First-principles data

PBE gives a (100) slab of CoIrSi2 in P2_1, No. 4 (9.2 Å film) an avg. NN distance rNN of 2.318 Å, a film thickness t from the outermost nuclear positions of 8.197 Å and a minimum interatomic distance of 2.271 Å. r2SCAN predicts that P substituting for C (site 2 of 2) in 4H-SiC in P63mc (under -1% of biaxial strain in the (0001) plane, 1 in 16) has a theoretical largest gap near EF of 0.971 eV and a theoretical energy gap between occupied and unoccupied states of 0.000 eV. In the lab, undoped SiC (4H, P63mc) shows a band gap of 3.26 eV (indirect).